Simulation summary

When the (110) surface of CrSi (space group P213) is calculated with DFT (r2SCAN), the surface energy is 2.03 J/m². We ran DFT (r2SCAN) on a Zr₄SiAs(211) slab (space group No. 124) and found that its surface energy is 1.90 J/m². We ran DFT (r2SCAN) on an Ag₈Hg₃Ge₄WO₁₆(001) slab (space group No. 1) (remark: perhaps lowered by a distortion) and found that its surface energy is 0.18 J/m². When an Y₃N₂(0001) slab (space group No. 166) is calculated with r²SCAN+rVV10, the surface energy is 1.17 J/m². We ran DFT (r2SCAN) on a CoLa₂(40-3) slab (space group No. 12) (spin-paired calculation) and found that its surface energy is 0.65 J/m². We ran DFT (r2SCAN) on an Au₇Ca₁₃(11-20) slab (space group No. 148) and found that its surface energy is 0.55 J/m². We ran DFT (r2SCAN) on a Ti₃Si₄(113) slab (space group No. 63) and found that its surface energy is 1.39 J/m². When an AlMo₂Ge₃(10-12) slab (space group No. 153) is calculated with DFT (r2SCAN), the surface energy is 1.93 J/m². When the (001) surface of ZrTi2N4 (space group Cmcm) is calculated with DFT (r2SCAN), the surface energy is 1.67 J/m². When a PdSrSi(11-24) slab (space group No. 194) is calculated with DFT (r2SCAN), the surface energy is 0.92 J/m². When the (113) surface of ScRh2Sn2 (space group P4/nmm) is calculated with DFT (r2SCAN), the surface energy is 0.68 J/m². We ran r²SCAN+rVV10 on the (101) surface of Ta5Ge3 (space group I4/mcm) and found that its surface energy is 2.66 J/m². When a GaY₃N(310) slab (space group No. 221) is calculated with DFT (r2SCAN), the surface energy is 1.40 J/m². We ran DFT (r2SCAN) on a TaGeSi(10-11) slab (space group No. 153) and found that its surface energy is 1.82 J/m². We ran DFT (r2SCAN) on a PtBaAs(502) slab (space group No. 198) and found that its surface energy is 0.65 J/m². We ran DFT (r2SCAN) on the (100) surface of Ca3InP3 (space group Pnma) and found that its surface energy is 0.61 J/m². When a Cu3Au-type InZr₃(111) slab is calculated with DFT (r2SCAN), the surface energy is 1.66 J/m². We ran DFT (r2SCAN) on an ilmenite SnMgO₃(10-17) slab and found that its surface energy is 1.22 J/m². When the (001) surface of AuCd7Sb16 (space group I222) is calculated with r²SCAN+rVV10, the surface energy is 0.43 J/m². We ran DFT (r2SCAN) on a SnAg₁₇Pt₉(10-11) slab (space group No. 160) and found that its surface energy is 1.06 J/m². We ran DFT (r2SCAN) on a Pd₈Er₃Sb₄(331) slab (space group No. 225) and found that its surface energy is 1.21 J/m². We ran r²SCAN+rVV10 on an ordered In₀.₂₅Al₀.₇₅Sb(210) slab (space group No. 215) and found that its surface energy is 0.83 J/m². We ran r²SCAN+rVV10 on the (101) surface of Sc2Ge (space group Pnma) and found that its surface energy is 1.51 J/m². When an Al₂CaGe₂(001) slab (space group No. 139) is calculated with DFT (r2SCAN), the surface energy is 0.41 J/m². When a Cu₁₀MgY(10-17) slab (space group No. 160) is calculated with DFT (r2SCAN), the surface energy is 1.49 J/m². We ran r²SCAN+U on a MnNi₃Na₆Sb₂O₁₂(11-1) slab (space group No. 3) and found that its surface energy is 1.04 J/m². When a Ga₃Lu₅(21-31) slab (space group No. 193) is calculated with DFT (r2SCAN), the surface energy is 1.35 J/m². When a Zr₃O(11-26) slab (space group No. 167) is calculated with DFT (r2SCAN), the surface energy is 2.01 J/m². When a HfNi₂Sb(11-20) slab (space group No. 194) (spin-paired calculation) is calculated with DFT (r2SCAN), the surface energy is 1.70 J/m². We ran DFT (r2SCAN) on the (101) surface of HfPdSi (space group Pnma) and found that its surface energy is 2.35 J/m². When the (11-22) surface of MgAs2O6 (space group P-31m) is calculated with DFT (r2SCAN), the surface energy is 1.14 J/m². When an ordered ZnTe₀.₂₅S₀.₇₅(100) slab (space group No. 215) is calculated with DFT (r2SCAN), the surface energy is 0.57 J/m².